Computed values

TaNiVS4 (Imma) | r²SCAN | Drude plasma frequency: 1.88 eV | v$_{F}$,rms: 2.86 ×10⁵ m/s | λ × ρ$_{0}$: 43.2 ×10⁻¹⁶ Ω m² | lowest plasma frequency ω$_{p}$: 1.49 eV | ω$_{p}$,max: 2.37 eV | resistivity scaling figure of merit ρλ for the best axis: 30.2 ×10⁻¹⁶ Ω m²
Ti$_{2}$Mn$_{4}$Ge$_{3}$C$_{3}$ (C2/c) | r²SCAN | Drude plasma frequency: 2.05 eV | v$_{F}$,rms: 2.73 ×10⁵ m/s | λ × ρ$_{0}$: 34.4 ×10⁻¹⁶ Ω m² | lowest plasma frequency ω$_{p}$: 1.96 eV | ω$_{p}$,max: 2.17 eV | resistivity scaling figure of merit ρλ for the best axis: 30.5 ×10⁻¹⁶ Ω m²
Cu$_{3}$Ag$_{2}$Al$_{8}$ intermetallic (Cmmm) | r²SCAN | Drude plasma frequency: 6.45 eV | v$_{F}$,rms: 10.8 ×10⁵ m/s | λ × ρ$_{0}$: 13.4 ×10⁻¹⁶ Ω m² | lowest plasma frequency ω$_{p}$: 5.75 eV | ω$_{p}$,max: 6.92 eV | resistivity scaling figure of merit ρλ for the best axis: 11.7 ×10⁻¹⁶ Ω m²
Sc6Ag5Al (Cmmm) | r²SCAN | Drude plasma frequency: 3.39 eV | v$_{F}$,rms: 3.58 ×10⁵ m/s | λ × ρ$_{0}$: 16.4 ×10⁻¹⁶ Ω m² | lowest plasma frequency ω$_{p}$: 3.15 eV | ω$_{p}$,max: 3.53 eV | resistivity scaling figure of merit ρλ for the best axis: 15.1 ×10⁻¹⁶ Ω m²
Ca$_{3}$Ni$_{2}$Ga$_{4}$ intermetallic (C2/m) | r²SCAN | Drude plasma frequency: 3.66 eV | v$_{F}$,rms: 4.45 ×10⁵ m/s | λ × ρ$_{0}$: 18.5 ×10⁻¹⁶ Ω m² | lowest plasma frequency ω$_{p}$: 2.21 eV | ω$_{p}$,max: 4.34 eV | resistivity scaling figure of merit ρλ for the best axis: 14.0 ×10⁻¹⁶ Ω m²
Sc$_{5}$PdGa$_{2}$ intermetallic (I4/mcm) | r²SCAN | Drude plasma frequency: 1.78 eV | v$_{F}$,rms: 1.89 ×10⁵ m/s | λ × ρ$_{0}$: 32.1 ×10⁻¹⁶ Ω m² | lowest plasma frequency ω$_{p}$: 1.51 eV | ω$_{p}$,max: 1.89 eV | resistivity scaling figure of merit ρλ for the best axis: 29.9 ×10⁻¹⁶ Ω m²
Mo$_{2}$Rh$_{5}$Pt$_{5}$ intermetallic (C2/m) | r²SCAN | Drude plasma frequency: 3.40 eV | v$_{F}$,rms: 2.98 ×10⁵ m/s | λ × ρ$_{0}$: 13.8 ×10⁻¹⁶ Ω m² | lowest plasma frequency ω$_{p}$: 3.22 eV | ω$_{p}$,max: 3.53 eV | resistivity scaling figure of merit ρλ for the best axis: 12.6 ×10⁻¹⁶ Ω m²
UPt$_{2}$Ge$_{2}$ (uranium platinum germanide) (P4/nmm) | r²SCAN | Drude plasma frequency: 3.13 eV | v$_{F}$,rms: 3.99 ×10⁵ m/s | λ × ρ$_{0}$: 21.5 ×10⁻¹⁶ Ω m² | lowest plasma frequency ω$_{p}$: 2.23 eV | ω$_{p}$,max: 3.50 eV | resistivity scaling figure of merit ρλ for the best axis: 18.0 ×10⁻¹⁶ Ω m²
InSnSb$_{2}$ (indium tin antimonide) (R$\bar{3}$m) | r²SCAN+rVV10 | Drude plasma frequency: 7.52 eV | v$_{F}$,rms: 10.5 ×10⁵ m/s | λ × ρ$_{0}$: 9.87 ×10⁻¹⁶ Ω m²
LaYPdAg intermetallic (F$\bar{4}$3m) | r²SCAN | Drude plasma frequency: 4.69 eV | v$_{F}$,rms: 5.12 ×10⁵ m/s | λ × ρ$_{0}$: 12.1 ×10⁻¹⁶ Ω m²
Sc$_{2}$BC$_{2}$ (I4/mmm) | r²SCAN | Drude plasma frequency: 3.91 eV | v$_{F}$,rms: 4.48 ×10⁵ m/s | λ × ρ$_{0}$: 15.6 ×10⁻¹⁶ Ω m² | lowest plasma frequency ω$_{p}$: 2.94 eV | ω$_{p}$,max: 5.34 eV | resistivity scaling figure of merit ρλ for the best axis: 10.5 ×10⁻¹⁶ Ω m²
NbVMnNi9 (R3m) | r²SCAN | Drude plasma frequency: 1.99 eV | v$_{F}$,rms: 2.01 ×10⁵ m/s | λ × ρ$_{0}$: 37.9 ×10⁻¹⁶ Ω m² | lowest plasma frequency ω$_{p}$: 1.57 eV | ω$_{p}$,max: 2.17 eV | resistivity scaling figure of merit ρλ for the best axis: 32.7 ×10⁻¹⁶ Ω m²
TiPt$_{5}$As (titanium platinum arsenide) (P4/mmm) | r²SCAN | Drude plasma frequency: 2.66 eV | v$_{F}$,rms: 2.42 ×10⁵ m/s | λ × ρ$_{0}$: 19.0 ×10⁻¹⁶ Ω m² | lowest plasma frequency ω$_{p}$: 2.22 eV | ω$_{p}$,max: 2.86 eV | resistivity scaling figure of merit ρλ for the best axis: 16.1 ×10⁻¹⁶ Ω m²
Sc$_{3}$MnGa$_{2}$ intermetallic (Cmmm) | r²SCAN | Drude plasma frequency: 4.10 eV | v$_{F}$,rms: 4.17 ×10⁵ m/s | λ × ρ$_{0}$: 13.3 ×10⁻¹⁶ Ω m² | lowest plasma frequency ω$_{p}$: 3.96 eV | ω$_{p}$,max: 4.22 eV | resistivity scaling figure of merit ρλ for the best axis: 12.3 ×10⁻¹⁶ Ω m²
La$_{2}$Ir$_{2}$Al intermetallic (Immm) | r²SCAN | Drude plasma frequency: 3.47 eV | v$_{F}$,rms: 4.03 ×10⁵ m/s | λ × ρ$_{0}$: 18.5 ×10⁻¹⁶ Ω m² | lowest plasma frequency ω$_{p}$: 2.65 eV | ω$_{p}$,max: 4.31 eV | resistivity scaling figure of merit ρλ for the best axis: 13.5 ×10⁻¹⁶ Ω m²
ScMnCoGe$_{2}$ (scandium manganese cobalt germanide) (I$\bar{4}$m2) | r²SCAN | Drude plasma frequency: 3.56 eV | v$_{F}$,rms: 3.65 ×10⁵ m/s | λ × ρ$_{0}$: 16.3 ×10⁻¹⁶ Ω m² | lowest plasma frequency ω$_{p}$: 3.08 eV | ω$_{p}$,max: 4.36 eV | resistivity scaling figure of merit ρλ for the best axis: 12.4 ×10⁻¹⁶ Ω m²
Sc$_{4}$Ni$_{2}$C$_{5}$ (scandium nickel carbide) (Pmm2) | r²SCAN | Drude plasma frequency: 2.80 eV | v$_{F}$,rms: 4.10 ×10⁵ m/s | λ × ρ$_{0}$: 26.8 ×10⁻¹⁶ Ω m² | lowest plasma frequency ω$_{p}$: 0.99 eV | ω$_{p}$,max: 4.41 eV | resistivity scaling figure of merit ρλ for the best axis: 11.4 ×10⁻¹⁶ Ω m²
RhPtIn$_{2}$ intermetallic (P4/mmm) | r²SCAN | Drude plasma frequency: 5.99 eV | v$_{F}$,rms: 8.06 ×10⁵ m/s | λ × ρ$_{0}$: 11.7 ×10⁻¹⁶ Ω m² | lowest plasma frequency ω$_{p}$: 3.86 eV | ω$_{p}$,max: 6.82 eV | resistivity scaling figure of merit ρλ for the best axis: 9.01 ×10⁻¹⁶ Ω m²
Sr$_{2}$Pd$_{6}$InSi (strontium palladium indium silicide) (C2/m) | r²SCAN | Drude plasma frequency: 3.25 eV | v$_{F}$,rms: 5.20 ×10⁵ m/s | λ × ρ$_{0}$: 26.3 ×10⁻¹⁶ Ω m² | lowest plasma frequency ω$_{p}$: 2.79 eV | ω$_{p}$,max: 3.64 eV | resistivity scaling figure of merit ρλ for the best axis: 21.3 ×10⁻¹⁶ Ω m²
TlCuOsO$_{5}$ (thallium copper osmium oxide) (C2/c) | r²SCAN+U | Drude plasma frequency: 1.23 eV | v$_{F}$,rms: 2.69 ×10⁵ m/s | λ × ρ$_{0}$: 99.1 ×10⁻¹⁶ Ω m² | lowest plasma frequency ω$_{p}$: 0.75 eV | ω$_{p}$,max: 1.44 eV | resistivity scaling figure of merit ρλ for the best axis: 74.9 ×10⁻¹⁶ Ω m²
RhPdSn intermetallic (P6$_{3}$/mmc) | r²SCAN | Drude plasma frequency: 4.80 eV | v$_{F}$,rms: 6.38 ×10⁵ m/s | λ × ρ$_{0}$: 14.1 ×10⁻¹⁶ Ω m² | lowest plasma frequency ω$_{p}$: 3.48 eV | ω$_{p}$,max: 5.34 eV | resistivity scaling figure of merit ρλ for the best axis: 11.6 ×10⁻¹⁶ Ω m²
Ca$_{3}$Cu$_{2}$Al$_{9}$ intermetallic (Immm) | r²SCAN | Drude plasma frequency: 4.28 eV | v$_{F}$,rms: 6.60 ×10⁵ m/s | λ × ρ$_{0}$: 18.4 ×10⁻¹⁶ Ω m² | lowest plasma frequency ω$_{p}$: 3.58 eV | ω$_{p}$,max: 4.74 eV | resistivity scaling figure of merit ρλ for the best axis: 15.1 ×10⁻¹⁶ Ω m²
La$_{2}$Cu$_{2}$Si$_{3}$ (lanthanum copper silicide) (Cmcm) | r²SCAN | Drude plasma frequency: 2.22 eV | v$_{F}$,rms: 4.52 ×10⁵ m/s | λ × ρ$_{0}$: 48.7 ×10⁻¹⁶ Ω m² | lowest plasma frequency ω$_{p}$: 1.25 eV | ω$_{p}$,max: 2.67 eV | resistivity scaling figure of merit ρλ for the best axis: 34.8 ×10⁻¹⁶ Ω m²
CaNbRh intermetallic (P4/nmm) | r²SCAN+rVV10 | Drude plasma frequency: 3.37 eV | v$_{F}$,rms: 4.15 ×10⁵ m/s | λ × ρ$_{0}$: 19.3 ×10⁻¹⁶ Ω m² | lowest plasma frequency ω$_{p}$: 2.36 eV | ω$_{p}$,max: 3.78 eV | resistivity scaling figure of merit ρλ for the best axis: 16.6 ×10⁻¹⁶ Ω m²